DFT results

| crystal | symmetry | experiment | method | calculated min. direct gap [eV] |
|---|---|---|---|---|
| wurtzite AlP | P63mc | AlP (F-43m): smallest direct gap = 3.6 eV (298 K) | GGA-PBEsol | 2.317 |